First-principles data

GGA-PBE run on Cr₂ICl₂Br₃, ultrathin sheet (remark: doubtful: the cell and its end members may not have kept one structure) finished: mixing energy relative to isostructural Cr₂Cl₃Br₃ and Cr₂I₃Br₃ sheets = -1.908 meV per atom